First-principles data

crystal & space group & system & theory & remark & formation energy [eV] \\
\hline
Nb5Si4 & P63/mcm & neutral Si vacancy (8-fold site), 36-atom cell, Nb-rich & r²SCAN+SOC & doubtful: it includes the strain energy of another functional's geometry & -1.47 \\
ScGeSbTe4 & P1 & neutral vacancy on the tellurium sublattice (next to 1 Ge, 1 Sb and 2 Sc), 28-atom supercell, elemental reference states & r2SCAN meta-GGA & doubtful: it includes the strain energy of another functional's geometry & 1.49 \\
TiCo2Al5 & I4/mmm & neutral Al vacancy (13-fold site), 32-atom cell, from the pure elements & vdW-DF2 & doubtful: it includes the strain energy of another functional's geometry & 2.12 \\
LaFeSi3 & I4mm & neutral Fe interstitial, 25-atom cell, from the pure elements & HSE06 hybrid DFT & doubtful: it includes the strain energy of another functional's geometry & 1.52 \\
Zn3Cd2Be2S7 & Cm & neutral vacancy on the beryllium sublattice (site 1 of 2), 42-atom supercell, elemental reference states & SCAN+rVV10 & doubtful: it includes the strain energy of another functional's geometry & 4.75 \\
Au3K3As2 & R-3m & neutral vacancy on the potassium sublattice (14-fold site), 32-atom supercell, elemental reference states & HSE06 hybrid DFT & doubtful: it includes the strain energy of another functional's geometry & 2.12 \\
BiInPt5 & P4/mmm & neutral platinum-on-bismuth antisite, 28-atom supercell, elemental reference states & r2SCAN meta-GGA & - & 1.12 \\
Ga2Au8Mg & P-1 & neutral magnesium-on-gallium antisite, 33-atom supercell, elemental reference states & DFT-LDA & doubtful: it includes the strain energy of another functional's geometry & -1.13 \\
Al2InAsSb2 & P1 & neutral oxygen at an interstitial site, 48-atom supercell, elemental reference states & DFT (PBEsol) & doubtful & -1.99 \\
La2Pt4Ga3Si & C222 & neutral Pt vacancy (site 3 of 3), 30-atom cell, from the pure elements & r2SCAN meta-GGA & - & 2.94 \\
YSc2Zn & P4/mmm & neutral B interstitial, 32-atom cell, from the pure elements & PET-OMat-S (machine-learned potential) & - & -0.04 \\
TaNb7 & I4/mmm & neutral Ta vacancy, 32-atom cell, Ta-rich & GAM & doubtful: it includes the strain energy of another functional's geometry & 4.46 \\
ZnCd3SSe3 & Pm & neutral vacancy on the zinc sublattice, 32-atom supercell, elemental reference states & PET-OMAD-S (machine-learned potential) & - & 3.19 \\
V2ScB6 & P6/mmm & neutral vacancy on the vanadium sublattice, 27-atom supercell, elemental reference states & DFT-LDA & doubtful: it includes the strain energy of another functional's geometry & 4.19 \\
ScY2N3 & Cmc21 & neutral hydrogen at an interstitial site, 36-atom supercell, elemental reference states & MACE-MPA-0 (machine-learned potential) & doubtful & 0.19 \\
Ga3Cu2La & P6/mmm & neutral copper interstitial, 36-atom supercell, elemental reference states & optPBE-vdW & doubtful: it includes the strain energy of another functional's geometry & 2.12 \\
Hg3ZnS4 & P-43m & neutral Zn interstitial, 32-atom cell, from the pure elements & PBEsol+D3(BJ) & doubtful: it includes the strain energy of another functional's geometry & 0.62 \\
SnAg2Sc2S6 & C2/m & neutral silver-on-scandium antisite, 33-atom supercell, elemental reference states & MS1 & doubtful: it includes the strain energy of another functional's geometry & 5.92 \\
KAs4O6Br & P6/mmm & neutral As vacancy, 36-atom cell, from the pure elements & DFT (PBEsol) & doubtful: the cell isn't fully relaxed & 6.13 \\
Zn7CdS6Se2 & P1 & neutral vacancy on the sulfur sublattice (site 1 of 6), 32-atom supercell, elemental reference states & DFT (PBEsol) & - & 3.10 \\
Ga3Cu8Ca3 & P-1 & neutral gallium-on-copper antisite (next to 3 Ca, 3 Cu and 4 Ga), 28-atom supercell, elemental reference states & PET-OMat-S (machine-learned potential) & - & -0.13 \\
AlNiRu2Ti2 & P3m1 & neutral vacancy on the aluminum sublattice, 36-atom supercell, elemental reference states & r²SCAN+rVV10 & - & 3.33 \\
Bi2MnSr & C2 & neutral vacancy on the manganese sublattice (site 1 of 2), 32-atom supercell, elemental reference states & MACE-MPA-0 (machine-learned potential) & - & -0.77 \\
TiCu3LiTe4 & P-43m & neutral lithium-on-titanium antisite, 36-atom supercell, elemental reference states & PET-MAD-S 1.6 (machine-learned potential) & - & 1.72 \\